Simulation summary

r²SCAN gives O interstitial near the amorphous SiO₂/amorphous InGaZnO₄ interface (3.2 Å into the amorphous InGaZnO4 from interface 2, bonded to 2 In + 1 O at charge +1, bonded to 3 In + 1 Zn at charge -2) (remark: one site in one model; shallow levels aren't counted; includes a wider rearrangement of the stack) a stable charge state at the VBM of amorphous InGaZnO₄ of 1 e and a defect charge state with the Fermi level at the conduction band edge of amorphous InGaZnO₄ of -2 e. HISS predicts that defect complex V_O + 2 H near the heterointerface of an amorphous Al₂O₃ film on amorphous InGaZnO₄ (2.4 Å from interface 1 on the amorphous InGaZnO₄ side) (remark: one site in one model; shallow levels aren't counted; the passivant doesn't stay bonded at the defect; a nearby site is lower; a lower state of another sort isn't counted; includes a wider rearrangement of the stack) has a stable charge state at the VBM of amorphous InGaZnO₄ of 4 e and a defect charge state with the Fermi level at the conduction band edge of amorphous InGaZnO₄ of 2 e.